- (11-20)-oriented BaHfAu2Ga2 surface (space group No. 187), 4.4-Å-thick slab: r2SCAN γ_surf 1.2 J m⁻²
- K3WS4 (space group I-43m), (001) surface, 15.2 Å film: r2SCAN+SOC (remark: doubtful: it includes the strain energy of another functional's geometry) γ_surf 0.3 J m⁻²
- β-BiFeO3 (space group Pnma), (001) surface, 10.7 Å film: PBEsol (remark: not the ground state) γ_surf 0.7 J m⁻²
- (110)-oriented VRuCoGa surface (space group No. 216), 6.2-Å-thick slab: LDA (remark: doubtful: it includes the strain energy of another functional's geometry) γ_surf 2.4 J m⁻²
- IrRh2CoAl4 (space group R-3m), (11-20) surface, 6.2 Å film: SevenNet-0 (machine-learned potential) γ_surf 2.0 J m⁻²
- (100)-oriented Sr5Ca2 surface (space group No. 15), 9.1-Å-thick slab: SOGGA (remark: doubtful: it includes the strain energy of another functional's geometry) γ_surf 0.5 J m⁻²
- (001)-oriented Ti3MoPt surface (space group No. 63), 4.4-Å-thick slab: EAM (force field) γ_surf 1.6 J m⁻²
- (100)-oriented MgPbS2 surface (space group No. 12), 5.6-Å-thick slab: mBEEF (remark: doubtful: it includes the strain energy of another functional's geometry) γ_surf 0.1 J m⁻²
- (11-20)-oriented V4GaGeC2 surface (space group No. 187), 4.4-Å-thick slab: r2SCAN+D3(BJ) γ_surf 3.0 J m⁻²
- KRhF6 (space group R-3), (11-20) surface, 7.5 Å film: r2SCAN γ_surf 0.1 J m⁻²
- (010)-oriented wolframite-type gallium niobate surface, 11.1-Å-thick slab: r2SCAN γ_surf 1.2 J m⁻²
- Ti3Nb3GeSi2 (space group P-62m), (10-10) surface, 5.9 Å film: SG4 (remark: doubtful: it includes the strain energy of another functional's geometry) γ_surf 2.9 J m⁻²
- (001)-oriented oP10-chromium tetraboride surface, 8.5-Å-thick slab: r2SCAN γ_surf 3.2 J m⁻²
- (11-20)-oriented TaSnSe2 surface (space group No. 194), 6.8-Å-thick slab: PBEsol γ_surf 1.0 J m⁻²
- (110)-oriented RhPt2Al3 surface (space group No. 123), 10.3-Å-thick slab: PET-OMAD-S (machine-learned potential) γ_surf 1.5 J m⁻²
- (100)-oriented Ti6CoCu surface (space group No. 139), 6.3-Å-thick slab: EAM (force field) γ_surf 1.5 J m⁻²